According to r2SCAN+rVV10, ordered Mg0.2Hg0.8Te (P3m1, No. 156) has a density of states at the Fermi level of 0.004 per eV per atom.